| Crystal | Space group | Case | Theory | Remark | Quadrupole interaction constant eQV_zz/h for zirconium-91 [MHz] | Electric field gradient asymmetry parameter |
|---|---|---|---|---|---|---|
| monoclinic ZrO2 | P21/c | vacancy of O next to a vacancy of O, charge -1, spin 1/2, on the O site with 4 Zr at a mean 2.21 Å and the O site with 4 Zr at a mean 2.21 Å, about Ci symmetry, nucleus: Zr with 7 O at 2.03 to 2.29 Å, 3.93 Å from the atom with the most spin, mean of 2 alike | hybrid DFT (HSE06) | not checked against measurements | -24.7 | 0.07 |